Simulation summary

[r2SCAN+U] potassium uranium chloride K3UCl7 (Cm): magnetic polarization J = 0.067 T
[r2SCAN+U] Tl2AgPu3O12 (R-3m): magnetic polarization J = 0.040 T
[DFT (r2SCAN)] W-Fe-Pt compound WFe2Pt (I-4m2): magnetic polarization J = 0.83 T, spin polarization of the density of states at the Fermi level = -26 %
[r2SCAN+rVV10] EuN2H14B2 (Pbcn): magnetic polarization J = 0.49 T
[DFT (r2SCAN)] Mg3Ni8In (R3m): magnetic polarization J = 0.17 T, spin polarization of the density of states at the Fermi level = -36 %
[r2SCAN+U+rVV10] Mo3N2Cl11 (Pca2_1): magnetic polarization J = 0.028 T
[r2SCAN+U] MnZr2TaO8 (C2/m): magnetic polarization J = 0.32 T
[r2SCAN+U] MgCoSn2V3P6O24 (P1): magnetic polarization J = 0.050 T
[DFT (r2SCAN)] TiMnCu4In2 (P4/mmm): magnetic polarization J = 0.42 T, spin polarization of the density of states at the Fermi level = 22 %
[DFT (r2SCAN)] Ti-Bi compound Ti7Bi2 (P-62m): magnetic polarization J = 0.003 T, spin polarization of the density of states at the Fermi level = 6 %
[DFT (r2SCAN)] Mg-Ti-Mn compound MgTi5Mn4 (P4/mmm): magnetic polarization J = 0.15 T, spin polarization of the density of states at the Fermi level = -63 %
[r2SCAN+U] magnesium manganese scandium oxide MgMnSc2O6 (R-3): magnetic polarization J = 0.33 T